{"formula": "monoclinic MnS₄Ti", "sg": "P2/m, no. 10", "case": "two-dimensional (2D) nanosheet, 1 layer", "xc": "BEEF-vdW", "total magnetic moment per atom [Bohr magnetons per atom]": 0.49}
{"formula": "Mn8N", "sg": "Fm-3m", "case": "(111) surface, 8.2 Å film", "xc": "HSE06", "remark": "doubtful: the run may have ended in a false, metastable or unconverged electronic or spin state", "total magnetic moment per atom [Bohr magnetons per atom]": 3.05}
{"formula": "(110)-oriented tetragonal AlMnSi surface", "sg": "I4mm, no. 107", "case": "6.4 Å film", "xc": "rVV10", "total magnetic moment per atom [Bohr magnetons per atom]": 0.44}
{"formula": "MnV5B8", "sg": "C2", "xc": "r2SCAN", "total magnetic moment per atom [Bohr magnetons per atom]": 0.18}
{"formula": "(101̄0)-oriented hexagonal AuCuO₂ surface", "sg": "P6₃/mmc, no. 194", "case": "5.2 Å film", "xc": "r2SCAN", "total magnetic moment per atom [Bohr magnetons per atom]": 0.00}
{"formula": "UGeO4", "sg": "I41/a", "xc": "MVS", "total magnetic moment per atom [Bohr magnetons per atom]": 0.33}
{"formula": "AuCrTe2", "sg": "R-3m", "case": "(10-10) surface, 5.7 Å film", "xc": "HSE06", "total magnetic moment per atom [Bohr magnetons per atom]": 0.86}
{"formula": "(001)-oriented tetragonal CaCoF₄ surface", "sg": "I4₁/a, no. 88", "case": "5.5 Å film", "xc": "r²SCAN+rVV10", "total magnetic moment per atom [Bohr magnetons per atom]": 0.50}
{"formula": "V4Pd4AgAu3", "sg": "C2", "xc": "r2SCAN", "total magnetic moment per atom [Bohr magnetons per atom]": 0.44}
{"formula": "tetragonal AgAsMn₂Te₄", "sg": "I4̄2m, no. 121", "xc": "PBEsol", "remark": "not the ground state", "total magnetic moment per atom [Bohr magnetons per atom]": 1.21}
{"formula": "hexagonal Cd₁₂GdLa₃", "sg": "P6̄m2, no. 187", "xc": "HSE06", "total magnetic moment per atom [Bohr magnetons per atom]": 0.46}
{"formula": "(110)-oriented B2 CdTm surface", "case": "5.2 Å film", "xc": "PBEsol", "total magnetic moment per atom [Bohr magnetons per atom]": 0.58}